First-principles data

interstitial C near the interface of SiO2 on the polar faces of 4H-SiC, 0.9 Å into the amorphous SiO2 from interface 2, the C face, (000-1), of 4H-SiC against SiO2, bonded to 2 O + 1 Si at charge +1, bonded to 2 O + 2 Si at charge -2
functional: TASK
remark: one site in one model; one charge is only metastable; includes a wider rearrangement of the stack; the defect moves or rebonds away from this site; not converged with the cell's size; its depth differs with its charge; the same calculation in HSE06 missed its lab check
position of the -1/-2 charge transition level relative to the valence-band maximum of 4H-SiC: 3.64 eV